Computed values

Si dangling bond back-bonded to three N atoms near the interface of Si<sub>3</sub>N<sub>4</sub> on the polar faces of Al<sub>0.25</sub>Ga<sub>0.75</sub>N, 1.0 Å into the amorphous Si3N4 from interface 2, the N face, (000-1), of Al0.25Ga0.75N against Si3N4, total charge 0, reaction: Si-H + H′2 → Si-H′ + HH′ / r2SCAN + harmonic transition-state theory (remark: one path at one site in one model; only H's modes are counted; no tunnelling; not checked against measurements) / H/D KIE for the forward step at 125 °C 2.8 / H/D KIE for the forward step at 400 °C 2.3 / hydrogen/deuterium rate ratio of the back reaction at 125 °C 2.3 / hydrogen/deuterium rate ratio of the back reaction at 400 °C 2.1
reaction Rh(hfac)(CO)2* → Rh(CO)2* + hfac* on Rh(211) precovered with 5.6 CO per nm², 1.78 nm² cell, hfac: hexafluoroacetylacetonate / harmonic transition-state theory on r2SCAN+rVV10//rev-vdW-DF2 (remark: the same calculation in rev-vdW-DF2 missed its lab check on clean surfaces' barriers; the barrier may be too high, as the path starts above the reactants' lowest state; DFT didn't follow the whole path; the slab's lower magnetic state isn't used; may be too fast, as any rise to the separated fragments isn't counted) / log10 of the forward rate coefficient in s⁻¹ at 200 °C -0.6 / log10 of the forward rate coefficient in s⁻¹ at 300 °C 1.9 / log10 of the forward rate coefficient in s⁻¹ at 400 °C 3.6 / decadic logarithm of the reactive sticking coefficient at 300 °C in the absence of blocking by the layer 0.0
wurtzite GaN (space group P6<sub>3</sub>mc, no. 186), Zn<sub>Ga</sub>–Li<sub>Ga</sub> center, total magnetic moment 2 μB for q = +1 and 1 μB for q = 0 / DD-r2SCAN / mass-weighted atomic displacement between the relaxed +1 and 0 charge states 2.11 amu^½ Å / max. atomic displacement, +1/0 0.12 Å
the reaction Ni(PF3)4* → Ni(PF3)3* + PF3* on Ni/Si-terminated NiSi(111) precovered with 3.9 CH3 per nm², 1.54 nm² cell / RPBE//rev-vdW-DF2 (remark: the barrier may be too high, as the path starts above the reactants' lowest state; the reactant is unbound in this method, so this means little) / reaction barrier measured from the adsorbed reactant 2.54 eV
clean GaAs(110) (ε<sub>∥</sub> = −3.0%), neutral C atom on As's site, periodic surface cell, 1.27 nm² / HSE06-D3(BJ)//r2SCAN+rVV10 (remark: r2SCAN+rVV10 missed its lab check; its electronic state is in doubt) / surface segregation energy referenced to layer 6, negative if favored 0.26 eV / segregation energy from the 6th to the 2nd atomic layer, negative if favorable -0.10 eV / segregation energy from the sixth atomic layer to the third atomic layer, negative if favourable 0.17 eV / E<sub>seg</sub>, 6th → 4th layer (negative if favorable) -0.04 eV
sapphire (Al<sub>2</sub>O<sub>3</sub>), Au<sub>Al</sub>, total magnetic moment 2 μB for q = 0 and 1 μB for q = -1 / hybrid DFT (HSE06) (remark: such values missed their lab check) / FWHM at 0 K of the luminescence from hole capture by a centre of charge -1 0.62 eV
Ir self-diffusion along the coincidence interface of Ir(111) with bcc Ta(110), heterointerface cell of 6:5 surface cells at 19.5°, Ta lattice strained to fit by 0.8% and -1.3% / DFT (r2SCAN) (remark: this method missed its lab check; an idealized interface; metastable, as the host can rebuild around the defect; the defect probably lies lower away from the interface) / SIA formation energy of Ir 2.81 eV
amorphous oxide of Ga and Zn in the atomic ratio 1:1, O atom (bonded to 1 Ga and 2 Zn; 3.44 Å from the defect) at an O vacancy holding one H (charge +1; as H on metal; the missing O was bonded to 1 Ga and 3 Zn; nearest metals Zn at 1.9 Å, Zn at 1.9 Å, Ga at 2.0 Å, Zn at 2.4 Å and Zn at 3.7 Å) / LAK on r2SCAN geometries (remark: such values missed their lab check; a learned potential made the glass) / ¹⁷O quadrupolar coupling constant C_Q 4.93 MHz
oxidation of the Si–Ge bond in the SiGe cluster model Si(OH)<sub>3</sub>-Ge(SiH<sub>3</sub>)<sub>3</sub> by HO<sub>2</sub>⁻ in water, 3 more waters included explicitly, 1 mol dm⁻³ etchant, oxidation proceeds stepwise / LC-ωPBE-D3(BJ)/SMD//B3LYP-D4 (remark: this method missed its lab check; the change with temperature is unreliable; another path, with a much lower barrier, may be taken instead; ωB97M-V's barriers for Ge and SiGe are far above those from measured etch rates) / log10 of the Eyring rate constant per bond (s⁻¹) at 80 °C and 1 M etchant 3.8
amorphous oxide of Ga and Zn in the atomic ratio 2:1, Zn atom (neighbours O at 1.94, 1.94, 1.99 and 2.03 Å; nearest metal Ga at 2.93 Å), no defects, quench #3 / LAK ΔSCF on r2SCAN geometries (remark: not checked against measurements; a learned potential made the glass) / Zn 2p BE shift vs. mean Zn BE of the defect-free film -0.33 eV
isolated Ag atom adsorbed on bare α-SiO<sub>2</sub>(0001) terminated by Si–O–Si siloxane bridges / rev-vdW-DF2 (remark: the same calculation in r2SCAN+rVV10 missed its lab check on barriers; the search for paths was incomplete) / lowest hopping diffusion barrier 0.030 eV / E<sub>d</sub> (hopping, second easiest direction) 0.031 eV
bare Ge(100), with buckled dimers (p(2×2)), F atom (bonded to Ge of the surface; F-surface Ge 1.77 Å) of reacted SF4 (split into F2S (on Ge) and 2 × F (on Ge)), coverage 0.78 per nm² / HSE06 ΔSCF on r2SCAN+rVV10 geometries (remark: not checked against measurements; other products may be lower) / F 1s core-level shift vs. the mean of the 4 F atoms bonded to S in gas-phase SF<sub>4</sub> -5.54 eV